r2SCAN+rVV10 and r2SCAN run on ordered Ga0.5Al0.5Sb in P-4m2 finished: electron Fröhlich coupling constant = 0.056, e⁻ polaron binding energy = 1.8 meV, polaron-renormalized electron effective mass = 0.13 mₑ, α_h = 0.090, E_b (hole polaron) = 2.9 meV, polaron-renormalized hole effective mass = 0.33 mₑ
r²SCAN run on Cu2O3 in Fdd2 finished: electron Fröhlich coupling constant = 0.096, e⁻ polaron binding energy = 5.9 meV, polaron-renormalized electron effective mass = 1.2 mₑ, average energy of the polar longitudinal-optic modes = 61 meV
r2SCAN+rVV10 and r2SCAN run on magnesium bismuth antimonide Mg3BiSb in P3m1 finished: electron Fröhlich coupling constant = 0.431, e⁻ polaron binding energy = 11 meV, polaron-renormalized electron effective mass = 0.20 mₑ, α_h = 0.592, E_b (hole polaron) = 15 meV, polaron-renormalized hole effective mass = 0.25 mₑ
r²SCAN run on orthorhombic Pb2Sb2O7 in Ima2 finished: electron Fröhlich coupling constant = 2.47, e⁻ polaron binding energy = 126 meV, polaron-renormalized electron effective mass = 1.3 mₑ, average energy of the polar longitudinal-optic modes = 49 meV
r²SCAN run on BaZn2Si2O7 in Cmcm finished: electron Fröhlich coupling constant = 2.86, e⁻ polaron binding energy = 136 meV, polaron-renormalized electron effective mass = 0.76 mₑ, α_h = 7.81, average energy of the polar longitudinal-optic modes = 46 meV
r²SCAN run on indium rhodium fluoride InRhF6 in R-3 finished: electron Fröhlich coupling constant = 4.04, e⁻ polaron binding energy = 220 meV, polaron-renormalized electron effective mass = 6.2 mₑ, α_h = 7.45, average energy of the polar longitudinal-optic modes = 51 meV
r2SCAN+rVV10 and r2SCAN run on silver aluminum selenide AgAl5Se8 in P-42m finished: electron Fröhlich coupling constant = 0.528, e⁻ polaron binding energy = 20 meV, polaron-renormalized electron effective mass = 0.26 mₑ, α_h = 1.36, E_b (hole polaron) = 50 meV, polaron-renormalized hole effective mass = 1.6 mₑ
r²SCAN run on barium lanthanum silver oxide BaLaAgO3 in P2_1/m finished: electron Fröhlich coupling constant = 3.09, e⁻ polaron binding energy = 150 meV, polaron-renormalized electron effective mass = 2.0 mₑ, average energy of the polar longitudinal-optic modes = 46 meV
r2SCAN+rVV10 and r2SCAN run on Ca-Mg-Bi compound CaMg2Bi2 in P-3m1 finished: electron Fröhlich coupling constant = 0.495, e⁻ polaron binding energy = 12 meV, polaron-renormalized electron effective mass = 0.34 mₑ, α_h = 0.400, E_b (hole polaron) = 10 meV, average energy of the polar longitudinal-optic modes = 25 meV
r²SCAN run on ZnH4C4O4 in C2 finished: electron Fröhlich coupling constant = 4.93, e⁻ polaron binding energy = 238 meV, α_h = 5.66, average energy of the polar longitudinal-optic modes = 45 meV
r²SCAN run on strontium lanthanum hafnium oxide SrLa2HfO6 in R3 finished: electron Fröhlich coupling constant = 2.31, e⁻ polaron binding energy = 157 meV, polaron-renormalized electron effective mass = 1.1 mₑ, α_h = 4.79, E_b (hole polaron) = 336 meV, average energy of the polar longitudinal-optic modes = 66 meV
r²SCAN run on K3NaCr2O8 in P-3m1 finished: electron Fröhlich coupling constant = 14.6, average energy of the polar longitudinal-optic modes = 27 meV
r²SCAN run on Be2Si2As3P in C2 finished: electron Fröhlich coupling constant = 0.113, e⁻ polaron binding energy = 6.5 meV, polaron-renormalized electron effective mass = 0.41 mₑ, α_h = 0.117, E_b (hole polaron) = 6.6 meV, average energy of the polar longitudinal-optic modes = 57 meV
r2SCAN+rVV10 and r2SCAN run on Sr2OI2 in Ibam finished: electron Fröhlich coupling constant = 2.95, e⁻ polaron binding energy = 71 meV, polaron-renormalized electron effective mass = 0.92 mₑ, average energy of the polar longitudinal-optic modes = 23 meV
r2SCAN+rVV10 and r2SCAN run on C14H20Cl2N2Na2O7S2 in C2 finished: electron Fröhlich coupling constant = 4.94, e⁻ polaron binding energy = 220 meV, average energy of the polar longitudinal-optic modes = 41 meV
r²SCAN run on strontium indium tin oxide SrIn2SnO6 in R-3 finished: electron Fröhlich coupling constant = 1.65, e⁻ polaron binding energy = 101 meV, polaron-renormalized electron effective mass = 0.47 mₑ, average energy of the polar longitudinal-optic modes = 60 meV